[ωB97X-D3(BJ)] oxidative addition reaction Pt(CH₂CHCH₂)₂ + N₂H₄ → Pt(CH₂CHCH₂)₂(NH₂)₂ in the gas phase: Hirshfeld charge on the Pt in the first reactant = 0.27 e, N-N distance (reacting bond in the second reactant) = 1.42 Å, N-N Mayer bond order (reacting bond in the second reactant) = 1.08, Hirshfeld charge on the N at the reaction site in the second reactant = -0.23 e